Calculated properties

Formula, Symmetry, Theory, Remark, Result
Mo₃S₂Se₆Ti, P3m1, vdW-DF-cx+SOC, -, density of states within about 0.4 eV of the Fermi level 0.161 states/eV per atom
Nb₄TaW, P2/m, TM, -, density of states within about 0.4 eV of the Fermi level 1.187 states/eV per atom; energy of mixing from Nb2W and Nb2Ta in the I4/mmm structure 6.938 meV/atom
NbTa₄W, Amm2, HSE06, -, density of states within about 0.4 eV of the Fermi level 0.913 states/eV per atom; highest zone-centre vibration of the computed cell 198.2 cm⁻¹; energy of mixing from Nb5W and Ta5W in the Cmmm structure -1.483 meV/atom
AlAs₂B₆P₅, R3m, HSE06, -, density of states within about 0.4 eV of the Fermi level 0.106 states/eV per atom
Mo₃Se₈Sn, R3̄, r²SCAN, -, density of states within about 0.4 eV of the Fermi level 0.305 states/eV per atom; spin polarisation near the Fermi level -1.42 %; largest spin moment on one atom 1.737 μB
CoGa₅LaNi, Imm2, r2SCAN+rVV10, -, density of states within about 0.4 eV of the Fermi level 0.393 states/eV per atom; energy of mixing from LaCo2Ga5 and LaNi2Ga5 in the Immm structure -4.578 meV/atom
GeNiSn, F4̄3m, PBEsol, doubtful, density of states within about 0.4 eV of the Fermi level 0.363 states/eV per atom
ordered Ba₂Zn₀.₂₅Cd₀.₇₅, C2/m, HISS, -, density of states within about 0.4 eV of the Fermi level 0.874 states/eV per atom; energy of mixing from Ba2Zn and Ba2Cd in the I4/mmm structure 2.252 meV/atom
AlCCr₂, C2/m, MS-PBEl, -, density of states within about 0.4 eV of the Fermi level 0.666 states/eV per atom; spin polarisation near the Fermi level -29.89 %; largest spin moment on one atom 0.904 μB
HfN₃NbRu, P312, BEEF-vdW, -, density of states within about 0.4 eV of the Fermi level 0.584 states/eV per atom
O₅Pr₂S₂Ti₂, I4/mmm, PBEsol+SOC, -, "density of states within about 0.4 eV of the Fermi level 1.169 states/eV per atom; largest spin moment on one atom 1.763 μB; largest orbital moment on one atom, in size 1.660 μB"
ZrMo3S5Te3, P3m1, rVV10, -, density of states within about 0.4 eV of the Fermi level 0.295 states/eV per atom; spin polarisation near the Fermi level 11.08 %; shear modulus (Hill average) 18.49 GPa; Young's modulus (Hill average) 49.02 GPa; elastic constant C11 104.8 GPa; elastic constant C12 62.73 GPa
WRe3S6Te2, P3m1, r2SCAN+rVV10, -, density of states within about 0.4 eV of the Fermi level 0.493 states/eV per atom; spin polarisation near the Fermi level 19.69 %; largest spin moment on one atom 0.475 μB
C₆HfNb₃Ta₂, P4/mmm, LDA, -, density of states within about 0.4 eV of the Fermi level 0.341 states/eV per atom
Pt2Ni4Al3Ge3, I4/mmm, r²SCAN, -, density of states within about 0.4 eV of the Fermi level 0.366 states/eV per atom
Ba10CaLa, I4/mmm, WC, -, density of states within about 0.4 eV of the Fermi level 1.633 states/eV per atom